Calculated properties

Q: What does mTASK give for chalcopyrite copper gallium diselenide?
A: The calculated excess of the least direct gap over the band gap in mTASK is 0.00 eV.